r2SCAN run on amorphous oxide of Ga and Zn in the atomic ratio 2:1, O atom (bonded to 2 Ga and 1 Zn; 3.73 Å from the defect) at an O vacancy holding one H (charge -1; as H on metal; the missing O was bonded to 2 Ga and 2 Zn; nearest metals Ga at 1.6 Å, Ga at 2.1 Å, Zn at 2.4 Å, Zn at 3.3 Å and Zn at 3.4 Å) (remark: not checked against measurements; a learned potential made the glass; metals trap two of the electrons; includes a lasting rearrangement of the glass; without the cell's charged background, about 0.2 eV higher per unit of positive charge; with the core hole its sign may differ) finished: ΔE_B(O 1s, initial state) with respect to the pristine-film O average = 0.17 eV, initial-state chemical shift of the O 1s XPS binding energy from the same atom's defect-free value = -0.12 eV
r2SCAN run on amorphous oxide of In and Zn in the atomic ratio 1:3, O atom (bonded to 4 Zn; 3.81 Å from the defect) at an O vacancy (charge 0; the missing O was bonded to 2 In and 2 Zn; nearest metals Zn at 1.8 Å, In at 2.2 Å, In at 2.2 Å, Zn at 2.4 Å and Zn at 3.1 Å) (remark: not checked against measurements; a learned potential made the glass; it may ionize in a larger cell; with the core hole its sign may differ) finished: ΔE_B(O 1s, initial state) with respect to the pristine-film O average = 0.18 eV, initial-state chemical shift of the O 1s XPS binding energy from the same atom's defect-free value = 0.07 eV
r2SCAN run on amorphous In-Ga-Zn oxide (In:Ga:Zn = 1:1:2), O atom (bonded to 2 In and 2 Zn; 2.89 Å from the defect) at an O vacancy holding two H (charge 0; as two H on metals; the missing O was bonded to 2 In and 2 Zn; nearest metals Zn at 1.8 Å, In at 2.2 Å, In at 2.4 Å, Zn at 2.6 Å and Ga at 3.3 Å) (remark: not checked against measurements; a learned potential made the glass; with the core hole its sign may differ) finished: ΔE_B(O 1s, initial state) with respect to the pristine-film O average = -0.10 eV, initial-state chemical shift of the O 1s XPS binding energy from the same atom's defect-free value = -0.06 eV
r2SCAN run on amorphous oxide of In and Zn in the atomic ratio 1:2, O atom (bonded to 2 In and 2 Zn; 2.88 Å from the defect) at an O vacancy (charge +2; the missing O was bonded to 1 In and 3 Zn; nearest metals Zn at 2.1 Å, Zn at 2.3 Å, In at 2.6 Å, Zn at 2.9 Å and Zn at 2.9 Å) (remark: not checked against measurements; a learned potential made the glass; without the cell's charged background, about 0.2 eV higher per unit of positive charge; with the core hole its sign may differ) finished: ΔE_B(O 1s, initial state) with respect to the pristine-film O average = 0.35 eV, initial-state chemical shift of the O 1s XPS binding energy from the same atom's defect-free value = 0.20 eV
r2SCAN run on amorphous oxide of Ga and Zn in the atomic ratio 1:2, O atom (bonded to 2 Ga and 1 Zn; 3.41 Å from the defect) at an O vacancy (charge +2; the missing O was bonded to 1 Ga and 2 Zn; nearest metals Zn at 1.9 Å, Ga at 2.2 Å, Zn at 2.6 Å, Ga at 3.2 Å and Ga at 3.9 Å) (remark: not checked against measurements; a learned potential made the glass; includes a lasting rearrangement of the glass; without the cell's charged background, about 0.2 eV higher per unit of positive charge; with the core hole its sign may differ) finished: ΔE_B(O 1s, initial state) with respect to the pristine-film O average = 0.27 eV, initial-state chemical shift of the O 1s XPS binding energy from the same atom's defect-free value = 0.33 eV
r2SCAN run on amorphous In-Ga-Zn oxide (In:Ga:Zn = 3:1:2), O vacancy (charge +2) (remark: not checked against measurements; a learned potential made the glass; without the cell's charged background, about 0.2 eV higher per unit of positive charge; with the core hole its sign may differ; some sites aren't minima in HSE06; some sites include a lasting rearrangement of the glass) finished: mean of 29 per-site averages of the initial-state O 1s XPS binding energy shift for oxygen within 4 Å of the defect, with respect to the same atoms in its absence = 0.18 eV, initial-state O 1s core-electron binding energy shift (ΔCEBE) from the same atoms in the defect-free host, averaged over O within 4 Å of the defect, minimum of 29 sites sampled = -0.06 eV, initial-state O 1s binding energy shift (averaged over O atoms within 4 Å of the defect, relative to the same atoms in the defect-free structure, maximum of 29 sites) = 0.39 eV
r2SCAN run on amorphous oxide of In and Zn in the atomic ratio 2:1, O atom (bonded to 4 Zn; 3.65 Å from the defect) at interstitial H (charge +1; as a hydroxyl; nearest metals Zn at 2.4 Å, Zn at 2.5 Å, Zn at 2.5 Å, In at 2.8 Å and Zn at 2.9 Å) (remark: not checked against measurements; a learned potential made the glass; without the cell's charged background, about 0.2 eV higher per unit of positive charge; with the core hole its sign may differ) finished: ΔE_B(O 1s, initial state) with respect to the pristine-film O average = 0.16 eV, initial-state chemical shift of the O 1s XPS binding energy from the same atom's defect-free value = 0.12 eV
r2SCAN run on amorphous 10:1:1 indium-gallium-zinc oxide, O atom (bonded to 3 In and 1 Ga; 2.65 Å from the defect) at an O vacancy holding two H (charge +2; as one H on metal and a hydroxyl; the missing O was bonded to 3 In and 1 Ga; nearest metals Ga at 1.8 Å, In at 2.2 Å, In at 2.5 Å, In at 2.8 Å and In at 3.6 Å) (remark: not checked against measurements; a learned potential made the glass; includes a lasting rearrangement of the glass; without the cell's charged background, about 0.2 eV higher per unit of positive charge; with the core hole its sign may differ) finished: ΔE_B(O 1s, initial state) with respect to the pristine-film O average = 0.50 eV, initial-state chemical shift of the O 1s XPS binding energy from the same atom's defect-free value = 0.32 eV
r2SCAN run on amorphous In-Ga-Zn oxide (In:Ga:Zn = 3:2:1), O atom (bonded to 1 Ga and 2 Zn; 3.48 Å from the defect) at an O vacancy holding one H (charge +1; as H on metal; the missing O was bonded to 1 In, 1 Ga and 1 Zn; nearest metals Ga at 1.8 Å, In at 2.1 Å, Zn at 2.3 Å, Ga at 3.1 Å and In at 3.7 Å) (remark: not checked against measurements; a learned potential made the glass; without the cell's charged background, about 0.2 eV higher per unit of positive charge; with the core hole its sign may differ) finished: ΔE_B(O 1s, initial state) with respect to the pristine-film O average = -0.38 eV, initial-state chemical shift of the O 1s XPS binding energy from the same atom's defect-free value = -0.10 eV
r2SCAN run on amorphous In-Ga-Zn oxide (In:Ga:Zn = 1:3:2), O atom (neighbours Zn at 1.83 Å (which has 4 O), Ga at 1.83 Å (4 O), Zn at 1.92 Å (4 O); 2.37 Å from the defect) at an O vacancy with one H 2.6 Å away (charge -1; as H on metal; the missing O was bonded to 1 Ga and 3 Zn; the metals nearest to the vacant site are Ga at 1.5 Å, Zn at 1.7 Å, Zn at 1.8 Å, Zn at 3.0 Å and Ga at 3.3 Å) (remark: not checked against measurements; a learned potential made the glass; metals trap two of the electrons, and in HSE06 such forms are almost never as stable as charge +1; without the cell's charged background, about 0.2 eV higher per unit of positive charge; with the core hole its sign may differ) finished: ΔE_B(O 1s, initial state) with respect to the pristine-film O average = -0.76 eV, initial-state chemical shift of the O 1s XPS binding energy from the same atom's defect-free value = -1.01 eV
r2SCAN run on amorphous InGaZnO4 of low density (5.24 g/cm³), O atom (bonded to 2 Ga and 1 Zn; 3.48 Å from the defect) at an O vacancy (charge +2; the missing O was bonded to 1 In, 1 Ga and 1 Zn; nearest metals Zn at 1.8 Å, In at 2.3 Å, Ga at 2.5 Å, Ga at 3.5 Å and In at 4.0 Å) (remark: not checked against measurements; a learned potential made the glass; includes a lasting rearrangement of the glass; without the cell's charged background, about 0.2 eV higher per unit of positive charge; with the core hole its sign may differ) finished: ΔE_B(O 1s, initial state) with respect to the pristine-film O average = 0.48 eV, initial-state chemical shift of the O 1s XPS binding energy from the same atom's defect-free value = 0.16 eV
r2SCAN run on amorphous oxide of Ga and Zn in the atomic ratio 1:5, O atom (bonded to 4 Zn; 3.50 Å from the defect) at interstitial H (charge -1; as a hydroxyl; nearest metals Zn at 2.3 Å, Zn at 2.5 Å, Zn at 2.8 Å, Zn at 3.0 Å and Zn at 3.4 Å) (remark: not checked against measurements; a learned potential made the glass; metals trap two of the electrons, and in HSE06 such forms are almost never as stable as charge +1; includes a lasting rearrangement of the glass; without the cell's charged background, about 0.2 eV higher per unit of positive charge; with the core hole its sign may differ) finished: ΔE_B(O 1s, initial state) with respect to the pristine-film O average = -0.01 eV, initial-state chemical shift of the O 1s XPS binding energy from the same atom's defect-free value = -0.06 eV
r2SCAN run on amorphous 3:1:1 indium-gallium-zinc oxide, O atom (bonded to 4 In; 2.64 Å from the defect) at an O vacancy holding one H (charge +1; as H on metal; the missing O was bonded to 4 In; nearest metals In at 2.1 Å, In at 2.3 Å, In at 2.3 Å, In at 2.5 Å and In at 3.1 Å) (remark: not checked against measurements; a learned potential made the glass; without the cell's charged background, about 0.2 eV higher per unit of positive charge; with the core hole its sign may differ) finished: ΔE_B(O 1s, initial state) with respect to the pristine-film O average = -0.27 eV, initial-state chemical shift of the O 1s XPS binding energy from the same atom's defect-free value = -0.24 eV
r2SCAN run on amorphous 2:1:2 indium-gallium-zinc oxide, O atom (bonded to 2 In and 2 Zn; 3.61 Å from the defect) at an O vacancy holding two H (charge +2; as one H on metal and a hydroxyl; the missing O was bonded to 1 In, 1 Ga and 1 Zn; nearest metals Ga at 1.7 Å, In at 2.3 Å, Zn at 2.4 Å, In at 3.3 Å and Zn at 3.4 Å) (remark: not checked against measurements; a learned potential made the glass; without the cell's charged background, about 0.2 eV higher per unit of positive charge; with the core hole its sign may differ) finished: ΔE_B(O 1s, initial state) with respect to the pristine-film O average = 0.15 eV, initial-state chemical shift of the O 1s XPS binding energy from the same atom's defect-free value = 0.11 eV
r2SCAN run on amorphous 2:1:3 indium-gallium-zinc oxide, O atom (bonded to 4 Zn; 2.94 Å from the defect) at interstitial H (charge -1; as H on metal; nearest metals Zn at 1.7 Å, Zn at 1.9 Å, Zn at 2.5 Å, Zn at 2.8 Å and Zn at 3.1 Å) (remark: not checked against measurements; a learned potential made the glass; usually not the lowest form at this charge; includes a lasting rearrangement of the glass; without the cell's charged background, about 0.2 eV higher per unit of positive charge; with the core hole its sign may differ) finished: ΔE_B(O 1s, initial state) with respect to the pristine-film O average = -0.05 eV, initial-state chemical shift of the O 1s XPS binding energy from the same atom's defect-free value = -0.09 eV
r2SCAN run on amorphous 1:1:4 indium-gallium-zinc oxide, O atom (bonded to 1 In, 1 Ga and 2 Zn; 3.68 Å from the defect) at an O vacancy (charge 0; the missing O was bonded to 1 Ga and 2 Zn; nearest metals Ga at 1.5 Å, Zn at 1.7 Å, Zn at 2.2 Å, Zn at 3.1 Å and Zn at 3.2 Å) (remark: not checked against measurements; a learned potential made the glass; with the core hole its sign may differ) finished: ΔE_B(O 1s, initial state) with respect to the pristine-film O average = -0.04 eV, initial-state chemical shift of the O 1s XPS binding energy from the same atom's defect-free value = 0.05 eV
r2SCAN run on amorphous oxide of In and Ga in the atomic ratio 1:5, O atom (bonded to 2 In and 2 Ga; 3.91 Å from the defect) at an O vacancy (charge +2; the missing O was bonded to 1 In and 2 Ga; nearest metals Ga at 2.1 Å, Ga at 2.3 Å, In at 2.4 Å, Ga at 3.1 Å and Ga at 3.2 Å) (remark: not checked against measurements; a learned potential made the glass; includes a lasting rearrangement of the glass; without the cell's charged background, about 0.2 eV higher per unit of positive charge; with the core hole its sign may differ) finished: ΔE_B(O 1s, initial state) with respect to the pristine-film O average = 0.94 eV, initial-state chemical shift of the O 1s XPS binding energy from the same atom's defect-free value = 0.05 eV
r2SCAN run on amorphous oxide of Ga and Zn in the atomic ratio 5:1, O atom (bonded to 3 Ga; 3.43 Å from the defect) at an O vacancy (charge +2; the missing O was bonded to 3 Ga; nearest metals Ga at 2.3 Å, Ga at 2.3 Å, Ga at 2.9 Å, Ga at 3.0 Å and Zn at 3.3 Å) (remark: not checked against measurements; a learned potential made the glass; includes a lasting rearrangement of the glass; without the cell's charged background, about 0.2 eV higher per unit of positive charge; with the core hole its sign may differ) finished: ΔE_B(O 1s, initial state) with respect to the pristine-film O average = 0.15 eV, initial-state chemical shift of the O 1s XPS binding energy from the same atom's defect-free value = -0.28 eV
r2SCAN run on amorphous oxide of In and Ga in the atomic ratio 2:1, O atom (bonded to 4 In; 3.32 Å from the defect) at an O vacancy (charge 0; the missing O was bonded to 1 In and 2 Ga; nearest metals Ga at 1.7 Å, Ga at 2.0 Å, In at 2.4 Å, In at 2.9 Å and Ga at 3.7 Å) (remark: not checked against measurements; a learned potential made the glass; it may ionize in a larger cell; with the core hole its sign may differ) finished: ΔE_B(O 1s, initial state) with respect to the pristine-film O average = 0.43 eV, initial-state chemical shift of the O 1s XPS binding energy from the same atom's defect-free value = 0.05 eV
r2SCAN run on amorphous oxide of Ga and Zn in the atomic ratio 1:1, O atom (bonded to 1 Ga and 2 Zn; 2.93 Å from the defect) at an O vacancy holding one H (charge -1; as H on metal; the missing O was bonded to 2 Ga and 1 Zn; nearest metals Zn at 1.7 Å, Ga at 1.9 Å, Zn at 2.5 Å, Zn at 3.0 Å and Ga at 3.1 Å) (remark: not checked against measurements; a learned potential made the glass; metals trap two of the electrons; includes a lasting rearrangement of the glass; without the cell's charged background, about 0.2 eV higher per unit of positive charge; with the core hole its sign may differ) finished: ΔE_B(O 1s, initial state) with respect to the pristine-film O average = -0.40 eV, initial-state chemical shift of the O 1s XPS binding energy from the same atom's defect-free value = -0.07 eV
r2SCAN run on amorphous 2:1:1 indium-gallium-zinc oxide, O atom (bonded to 2 In and 1 Ga; 2.05 Å from the defect) at interstitial H (charge -1; as a hydroxyl; nearest metals Zn at 2.4 Å, Zn at 2.4 Å, Ga at 2.8 Å, In at 2.9 Å and Ga at 3.0 Å) (remark: not checked against measurements; a learned potential made the glass; it may ionize in a larger cell; metals trap two of the electrons, and in HSE06 such forms are almost never as stable as charge +1; without the cell's charged background, about 0.2 eV higher per unit of positive charge; with the core hole its sign may differ) finished: ΔE_B(O 1s, initial state) with respect to the pristine-film O average = 0.10 eV, initial-state chemical shift of the O 1s XPS binding energy from the same atom's defect-free value = 0.01 eV
r2SCAN run on amorphous oxide of In and Ga in the atomic ratio 3:1, O atom (bonded to 2 In and 2 Ga; 2.44 Å from the defect) at an O vacancy holding one H (charge +1; as H on metal; the missing O was bonded to 3 In and 1 Ga; nearest metals Ga at 2.0 Å, In at 2.1 Å, In at 2.2 Å, In at 2.4 Å and In at 3.6 Å) (remark: not checked against measurements; a learned potential made the glass; without the cell's charged background, about 0.2 eV higher per unit of positive charge; with the core hole its sign may differ) finished: ΔE_B(O 1s, initial state) with respect to the pristine-film O average = 0.20 eV, initial-state chemical shift of the O 1s XPS binding energy from the same atom's defect-free value = 0.38 eV
r2SCAN run on amorphous 2:3:1 indium-gallium-zinc oxide, O atom (bonded to 3 Ga; 2.50 Å from the defect) at an O vacancy holding one H (charge +1; as H on metal; the missing O was bonded to 2 Ga and 1 Zn; nearest metals Ga at 1.7 Å, Zn at 2.2 Å, Ga at 2.2 Å, Zn at 2.8 Å and Ga at 3.2 Å) (remark: not checked against measurements; a learned potential made the glass; includes a lasting rearrangement of the glass; without the cell's charged background, about 0.2 eV higher per unit of positive charge; with the core hole its sign may differ) finished: ΔE_B(O 1s, initial state) with respect to the pristine-film O average = 1.05 eV, initial-state chemical shift of the O 1s XPS binding energy from the same atom's defect-free value = 0.31 eV
r2SCAN run on amorphous 4:2:3 indium-gallium-zinc oxide, O atom (bonded to 3 In and 1 Zn; 3.70 Å from the defect) at an O vacancy with one H 2.7 Å away (charge -1; as H on metal; the missing O was bonded to 1 In, 1 Ga and 1 Zn; the metals nearest to the vacant site are Zn at 1.8 Å, In at 1.8 Å, In at 2.8 Å, In at 2.9 Å and Ga at 3.1 Å) (remark: not checked against measurements; a learned potential made the glass; metals trap two of the electrons, and in HSE06 such forms are almost never as stable as charge +1; without the cell's charged background, about 0.2 eV higher per unit of positive charge; with the core hole its sign may differ) finished: ΔE_B(O 1s, initial state) with respect to the pristine-film O average = -0.27 eV, initial-state chemical shift of the O 1s XPS binding energy from the same atom's defect-free value = -0.21 eV
r2SCAN run on amorphous oxide of In and Ga in the atomic ratio 1:1, O atom (bonded to 3 In and 1 Ga; 3.18 Å from the defect) at an O vacancy (charge +2; the missing O was bonded to 3 In and 1 Ga; nearest metals In at 2.4 Å, In at 2.5 Å, Ga at 2.7 Å, In at 2.7 Å and Ga at 3.2 Å) (remark: not checked against measurements; a learned potential made the glass; the structure isn't a minimum in HSE06; without the cell's charged background, about 0.2 eV higher per unit of positive charge; with the core hole its sign may differ) finished: ΔE_B(O 1s, initial state) with respect to the pristine-film O average = -0.10 eV, initial-state chemical shift of the O 1s XPS binding energy from the same atom's defect-free value = 0.14 eV
r2SCAN run on amorphous 5:1:3 indium-gallium-zinc oxide, O atom (neighbours Zn at 1.91 Å (which has 4 O), Zn at 1.97 Å (4 O), In at 2.20 Å (4 O), In at 2.33 Å (4 O); 2.63 Å from the defect) at an O vacancy with one H 2.5 Å away (charge -1; as H on metal; the missing O was bonded to 3 In and 1 Zn; the metals nearest to the vacant site are In at 1.6 Å, In at 1.8 Å, Zn at 2.7 Å, In at 2.7 Å and In at 3.3 Å) (remark: not checked against measurements; a learned potential made the glass; metals trap two of the electrons, and in HSE06 such forms are almost never as stable as charge +1; without the cell's charged background, about 0.2 eV higher per unit of positive charge; with the core hole its sign may differ) finished: ΔE_B(O 1s, initial state) with respect to the pristine-film O average = -0.34 eV, initial-state chemical shift of the O 1s XPS binding energy from the same atom's defect-free value = -0.56 eV
r2SCAN run on amorphous 1:2:1 indium-gallium-zinc oxide, O atom (bonded to 2 Ga and 2 Zn; 2.53 Å from the defect) at interstitial H (charge +1; as a hydroxyl; nearest metals Ga at 2.4 Å, Ga at 2.4 Å, Zn at 2.6 Å, Zn at 2.7 Å and In at 2.8 Å) (remark: not checked against measurements; a learned potential made the glass; without the cell's charged background, about 0.2 eV higher per unit of positive charge; with the core hole its sign may differ) finished: ΔE_B(O 1s, initial state) with respect to the pristine-film O average = 0.33 eV, initial-state chemical shift of the O 1s XPS binding energy from the same atom's defect-free value = 0.00 eV
r2SCAN run on amorphous 1:3:6 indium-gallium-zinc oxide, O atom (bonded to 1 In and 2 Ga; 2.80 Å from the defect) at interstitial H (charge -1; as a hydroxyl; nearest metals Zn at 2.4 Å, Zn at 2.4 Å, Ga at 2.6 Å, In at 2.7 Å and Ga at 3.0 Å) (remark: not checked against measurements; a learned potential made the glass; metals trap two of the electrons, and in HSE06 such forms are almost never as stable as charge +1; includes a lasting rearrangement of the glass; without the cell's charged background, about 0.2 eV higher per unit of positive charge; with the core hole its sign may differ) finished: ΔE_B(O 1s, initial state) with respect to the pristine-film O average = -0.17 eV, initial-state chemical shift of the O 1s XPS binding energy from the same atom's defect-free value = -0.54 eV
r2SCAN run on amorphous 1:4:1 indium-gallium-zinc oxide, O atom (bonded to 1 In and 2 Ga; 2.98 Å from the defect) at interstitial H (charge -1; as a hydroxyl; nearest metals Ga at 2.3 Å, Ga at 2.5 Å, Ga at 2.5 Å, Ga at 2.9 Å and In at 3.3 Å) (remark: not checked against measurements; a learned potential made the glass; metals trap two of the electrons, and in HSE06 such forms are almost never as stable as charge +1; includes a lasting rearrangement of the glass; without the cell's charged background, about 0.2 eV higher per unit of positive charge; with the core hole its sign may differ) finished: ΔE_B(O 1s, initial state) with respect to the pristine-film O average = 0.01 eV, initial-state chemical shift of the O 1s XPS binding energy from the same atom's defect-free value = 0.11 eV
r2SCAN run on amorphous oxide of In and Zn in the atomic ratio 1:5, O atom (bonded to 1 In and 3 Zn; 2.58 Å from the defect) at an O vacancy holding one H (charge -1; as H on metal; the missing O was bonded to 2 In and 1 Zn; nearest metals In at 1.7 Å, Zn at 1.8 Å, In at 2.6 Å, Zn at 2.8 Å and In at 3.0 Å) (remark: not checked against measurements; a learned potential made the glass; it may ionize in a larger cell; metals trap two of the electrons, and in HSE06 such forms are almost never as stable as charge +1; without the cell's charged background, about 0.2 eV higher per unit of positive charge; with the core hole its sign may differ) finished: ΔE_B(O 1s, initial state) with respect to the pristine-film O average = -0.74 eV, initial-state chemical shift of the O 1s XPS binding energy from the same atom's defect-free value = -0.10 eV
r2SCAN run on amorphous oxide of In and Zn in the atomic ratio 5:1, O atom (bonded to 4 In; 3.23 Å from the defect) at an O vacancy holding one H (charge -1; as H on metal; the missing O was bonded to 3 In; nearest metals In at 1.9 Å, In at 2.0 Å, In at 3.4 Å, In at 3.5 Å and Zn at 3.5 Å) (remark: not checked against measurements; a learned potential made the glass; it may ionize in a larger cell; metals trap two of the electrons, and in HSE06 such forms are almost never as stable as charge +1; without the cell's charged background, about 0.2 eV higher per unit of positive charge; with the core hole its sign may differ) finished: ΔE_B(O 1s, initial state) with respect to the pristine-film O average = 0.13 eV, initial-state chemical shift of the O 1s XPS binding energy from the same atom's defect-free value = -0.08 eV
r2SCAN run on amorphous In-Ga-Zn oxide (In:Ga:Zn = 4:1:1), O atom (bonded to 1 In and 2 Ga; 2.60 Å from the defect) at interstitial H (charge +1; as a hydroxyl; nearest metals Ga at 2.7 Å, Ga at 2.7 Å, In at 2.8 Å, In at 2.8 Å and In at 3.0 Å) (remark: not checked against measurements; a learned potential made the glass; without the cell's charged background, about 0.2 eV higher per unit of positive charge; with the core hole its sign may differ) finished: ΔE_B(O 1s, initial state) with respect to the pristine-film O average = 0.31 eV, initial-state chemical shift of the O 1s XPS binding energy from the same atom's defect-free value = 0.06 eV